{"compound": "AlB2N3", "space_group": "I-4m2", "method": "PBEsol on HSE06 bands+SOC", "electron mobility averaged over all directions at 300 K [cm² V⁻¹ s⁻¹]": 542.5, "in-plane (basal) electron mobility at 300 K [cm² V⁻¹ s⁻¹]": 496.2, "c-axis component of the electron mobility tensor at 300 K [cm² V⁻¹ s⁻¹]": 635.2, "isotropically averaged hole mobility (T = 300 K) [cm² V⁻¹ s⁻¹]": 80.68, "hole mobility within the (001) plane at 300 K [cm² V⁻¹ s⁻¹]": 87.60, "μh along c at 300 K [cm² V⁻¹ s⁻¹]": 66.84}